Ag2CdSiTe3Se (Cm) was studied in r2SCAN and r2SCAN+rVV10, where its high-frequency dielectric constant equals 8.81, its ionic permittivity equals 2.63, its index of refraction (n) equals 2.97, its optical birefringence equals 0.111, its sub-gap reflectivity R equals 0.246 and its high-frequency polarizability α<sub>∞</sub> equals 40.6 Å³ per formula unit.

InSe3 (P1) was studied in HSE06, where its high-frequency dielectric constant equals 7.68, its index of refraction (n) equals 2.77, its optical birefringence equals 0.377, its sub-gap reflectivity R equals 0.221 and its high-frequency polarizability α<sub>∞</sub> equals 18.9 Å³ per formula unit.

lanthanum iron fluoride (LaFeF<sub>6</sub>) (No. 225) was studied in HSE06, where its high-frequency dielectric constant equals 2.05, its index of refraction (n) equals 1.43, its optical birefringence equals 0.000, its sub-gap reflectivity R equals 0.031 and its high-frequency polarizability α<sub>∞</sub> equals 9.63 Å³ per formula unit.

Within HSE06, rubidium tin chloride (RbSn<sub>2</sub>Cl<sub>5</sub>) (No. 140) is found to have a high-frequency dielectric constant of 3.82, an index of refraction (n) of 1.95, an optical birefringence of 0.240, a sub-gap reflectivity R of 0.104 and a high-frequency polarizability α<sub>∞</sub> of 25.9 Å³ per formula unit.

Within HSE06, rubidium titanium fluoride (Rb<sub>3</sub>TiF<sub>7</sub>) (No. 127) is found to have a high-frequency dielectric constant of 2.13, an index of refraction (n) of 1.46, an optical birefringence of 0.015, a sub-gap reflectivity R of 0.035 and a high-frequency polarizability α<sub>∞</sub> of 12.6 Å³ per formula unit.

MgMo2O7 (P21) was studied in HSE06, where its high-frequency dielectric constant equals 2.89, its index of refraction (n) equals 1.70, its optical birefringence equals 0.096, its sub-gap reflectivity R equals 0.067 and its high-frequency polarizability α<sub>∞</sub> equals 14.7 Å³ per formula unit.

spinel Co3Se4 (Fd-3m) was studied in r2SCAN and HSE06, where its high-frequency dielectric constant equals 13.6, its ionic permittivity equals 1.10, its index of refraction (n) equals 3.68, its optical birefringence equals 0.000, its sub-gap reflectivity R equals 0.328 and its high-frequency polarizability α<sub>∞</sub> equals 24.0 Å³ per formula unit.

barium strontium manganese selenide (BaSr<sub>2</sub>MnSe<sub>4</sub>) (No. 63) was studied in HSE06, where its high-frequency dielectric constant equals 4.98, its index of refraction (n) equals 2.23, its optical birefringence equals 0.026, its sub-gap reflectivity R equals 0.145 and its high-frequency polarizability α<sub>∞</sub> equals 32.6 Å³ per formula unit.

Within r2SCAN and r2SCAN+rVV10, silver vanadium telluride (Ag<sub>3</sub>VTe<sub>4</sub>) (No. 215) is found to have a high-frequency dielectric constant of 8.23, an ionic permittivity of 1.04, an index of refraction (n) of 2.87, an optical birefringence of 0.000, a sub-gap reflectivity R of 0.233 and a high-frequency polarizability α<sub>∞</sub> of 42.5 Å³ per formula unit.

Within r2SCAN, monoclinic Cs₂NaAsO₄ (P2₁/m) is found to have a high-frequency dielectric constant of 2.75, an ionic permittivity of 5.19, an index of refraction (n) of 1.66, an optical birefringence of 0.014, a sub-gap reflectivity R of 0.061 and a high-frequency polarizability α<sub>∞</sub> of 13.6 Å³ per formula unit.

Na5Pr4Ge4O16F (I-4) was studied in r2SCAN, where its high-frequency dielectric constant equals 3.19, its ionic permittivity equals 9.70, its index of refraction (n) equals 1.79, its optical birefringence equals 0.026, its sub-gap reflectivity R equals 0.080 and its high-frequency polarizability α<sub>∞</sub> equals 42.3 Å³ per formula unit.

Within HSE06, tetragonal Ba₄YCuW₂O₁₂ (P4/mmm) is found to have a high-frequency dielectric constant of 4.50, an index of refraction (n) of 2.12, an optical birefringence of 0.002, a sub-gap reflectivity R of 0.129 and a high-frequency polarizability α<sub>∞</sub> of 37.1 Å³ per formula unit.

Within r2SCAN, Na2SbF5 (P212121) is found to have a high-frequency dielectric constant of 2.17, an ionic permittivity of 4.15, an index of refraction (n) of 1.47, an optical birefringence of 0.038, a sub-gap reflectivity R of 0.037 and a high-frequency polarizability α<sub>∞</sub> of 8.15 Å³ per formula unit. In the lab, Na2SbF5 (P212121) shows a refractive index of 1.467 (at 589 nm, middle principal value).

Within HSE06, potassium lithium manganese oxide (K<sub>11</sub>LiMn<sub>4</sub>O<sub>16</sub>) (No. 121) is found to have a high-frequency dielectric constant of 2.76, an index of refraction (n) of 1.66, an optical birefringence of 0.002, a sub-gap reflectivity R of 0.062 and a high-frequency polarizability α<sub>∞</sub> of 47.0 Å³ per formula unit.

Sr2HfVO6 (C2/m) was studied in r2SCAN+U and HSE06, where its high-frequency dielectric constant equals 4.63, its ionic permittivity equals 42.6, its index of refraction (n) equals 2.15, its optical birefringence equals 0.067, its sub-gap reflectivity R equals 0.133 and its high-frequency polarizability α<sub>∞</sub> equals 16.4 Å³ per formula unit.

Within r2SCAN+U and HSE06, FeGe(BO<sub>3</sub>)<sub>2</sub> (No. 2) is found to have a high-frequency dielectric constant of 3.38, an ionic permittivity of 5.30, an index of refraction (n) of 1.84, an optical birefringence of 0.110, a sub-gap reflectivity R of 0.087 and a high-frequency polarizability α<sub>∞</sub> of 9.46 Å³ per formula unit.